C10H4O2S2 in P2_1/c, #14 by HSE06 hybrid DFT => computed direct band gap 2.70 eV, computed band-gap energy (incl. SOC) 2.46 eV
Ba(SeH)I in C2/m, #12 by HSE06 hybrid DFT => computed direct band gap 4.42 eV, computed band-gap energy (incl. SOC) 4.21 eV, computed smallest same-k valence-to-conduction gap with SOC 4.35 eV
AgRuH2Cl8 in P-1, #2 by HSE06 hybrid DFT => computed direct band gap 0.91 eV
Mg3PN in Pm-3m, #221 by HSE06 hybrid DFT => computed direct band gap 2.50 eV, computed band-gap energy (incl. SOC) 2.48 eV
C8H18N2O4 in C2/m, #12 by HSE06 hybrid DFT => computed direct band gap 6.84 eV, computed band-gap energy (incl. SOC) 6.74 eV
NaSnN in P6_3mc, #186 by HSE06 hybrid DFT => computed direct band gap 2.24 eV, computed band-gap energy (incl. SOC) 1.79 eV, computed smallest same-k valence-to-conduction gap with SOC 2.23 eV
P in C2/m, #12 by GW (G0W0@r2SCAN) => computed direct band gap 4.54 eV, Z factor at the valence band edge 0.77, QP renormalization factor Z_CBM 0.79; vs expt.: P (black phosphorus, Cmce): band gap = 0.3 eV (bulk)
C9H12N2O3 in P-1 by r2SCAN+rVV10 => computed direct band gap 3.65 eV